{"formula": "SrB5C2N2H3", "sg": "Cmc21, No. 36", "xc": "HSE06", "magnetic moment per atom [Bohr magnetons per atom]": 0.00}
{"formula": "PtAs2", "sg": "Pa-3", "xc": "HSE06", "calculated band gap [eV]": 0.62, "measured": "band gap 0.5 eV"}
{"formula": "LiLuHf4Zr15O39", "sg": "P1, No. 1", "case": "(011)-oriented surface", "xc": "r2SCAN", "surface energy γ [J/m²]": 1.26}
{"formula": "Cr3SnN", "sg": "P-4m2", "xc": "r2SCAN", "formation enthalpy [eV/atom]": -0.24}
{"formula": "PdBi2", "sg": "Pnnm", "xc": "r2SCAN", "G-modulus [GPa]": 22, "E [GPa]": 59}
{"formula": "W3Ga", "sg": "P4/nmm, No. 129", "xc": "r2SCAN", "ρ [g/cm^3]": 16.56, "decomposition energy (negative if stable) [meV atom⁻¹]": 100, "cohesive energy [eV/atom]": 6.61, "electronic DOS g(EF) [per eV per atom]": 0.52}
{"formula": "BaIr2Si2", "sg": "I4/mmm, No. 139", "xc": "r2SCAN", "cell volume per atom [Å³ per atom]": 20.5}
{"formula": "Ba8NiTa16O24(PO3)(PO4)15", "sg": "R3", "xc": "r2SCAN", "formation enthalpy [eV/atom]": -2.91}
{"formula": "LiReO3", "sg": "R3c, No. 161", "xc": "r2SCAN", "ρ [g/cm^3]": 8.00, "decomposition energy (negative if stable) [meV atom⁻¹]": 49, "cohesive energy [eV/atom]": 5.39, "electronic DOS g(EF) [per eV per atom]": 0.42}
{"formula": "UReB4", "sg": "Cmmm, No. 65", "xc": "r2SCAN", "maximum local magnetic moment [Bohr magnetons]": 1.32, "saturation magnetisation μ_0M_s [T]": 0.00, "absolute value of the spin polarization at EF [%]": 0.00, "FM stabilisation energy against the most favourable competing order [meV per magnetic atom]": -18}
{"formula": "ZrCo2Al5", "sg": "I4/mmm, No. 139", "case": "(116)-oriented surface", "xc": "r2SCAN", "surface energy γ [J/m²]": 1.92}
{"formula": "AgInSi2As4", "sg": "I-4, No. 82", "xc": "r2SCAN", "ε∞ (r2SCAN)": 13.55}